DFT results

r2SCAN + harmonic transition-state theory gives Br_i migration in titanium monosilicide (TiSi) in Pnma (Br on the Si site with that atom kicked out in the ground state, along the fastest diffusion direction, [010], at 1 bar Br2, assuming a dilute solution and no compound formation) (remark: not checked against measurements; the lowest interstitial has a host atom off its site, which may take a high barrier to reach; in the undisturbed crystal it would dissolve less, bind to vacancies more strongly and perhaps move faster; the small cell strains the interstitial, raising its energy; the small cell strains the saddle, raising its energy; one saddle of the network is mostly a move of host atoms, with an assumed prefactor; reaching this path from the most stable site may cost more) a log10 P (permeability in atoms/m/s, T = 100 °C) of -92.1, a log10 P (permeability in atoms/m/s, T = 400 °C) of -43.5 and a log10 P (permeability in atoms/m/s, T = 800 °C) of -20.9.

RPBE + harmonic transition-state theory on rescaled r2SCAN geometries and vibrations predicts that B_i migration in ditantalum carbide (Ta2C) in P-3m1 (in the (001) plane, along the fastest direction, B2H6 and H2 at 1 bar each, hypothetical dilute solid solution with no compound phases) (remark: not checked against measurements; one saddle of the network is mostly a move of host atoms, with an assumed prefactor; a lower path may have been missed; beyond the dilute limit, so only a formal value) has a log10 P (permeability in atoms/m/s, T = 100 °C) of -22.1, a log10 P (permeability in atoms/m/s, T = 400 °C) of 0.2 and a log10 P (permeability in atoms/m/s, T = 800 °C) of 10.6.

r2SCAN+rVV10 + harmonic transition-state theory on rescaled r2SCAN geometries and vibrations predicts that S migration by the interstitial mechanism in RhAl in Pm-3m (under 1 bar of S2, as if the solution stayed dilute and no compound formed) (remark: not checked against measurements; the small cell strains the interstitial, raising its energy; the small cell strains the saddle, raising its energy) has a log10 P (permeability in atoms/m/s, T = 100 °C) of -59.5, a log10 P (permeability in atoms/m/s, T = 400 °C) of -25.2 and a log10 P (permeability in atoms/m/s, T = 800 °C) of -9.2.

r2SCAN+rVV10 + harmonic transition-state theory on rescaled r2SCAN geometries and vibrations gives F_i migration in Ti2CN in I4_1/amd (F on the N site with that atom kicked out in the ground state, along the fastest diffusion direction, [001], at 1 bar F2, assuming a dilute solution and no compound formation) (remark: not checked against measurements; the lowest interstitial has a host atom off its site, which may take a high barrier to reach; in the undisturbed crystal it would dissolve less, bind to vacancies much more strongly and perhaps move faster; reaching this path from the most stable site may cost more) a log10 P (permeability in atoms/m/s, T = 100 °C) of -25.5, a log10 P (permeability in atoms/m/s, T = 400 °C) of -6.2 and a log10 P (permeability in atoms/m/s, T = 800 °C) of 2.8.